When ZnInGaSe3Te (P1) (P1 order with 50% unlike pairs) is calculated with HSE06, the energy measured from that of the P1 ordering with an unlike-pair fraction of 100% is 11.88 meV/atom.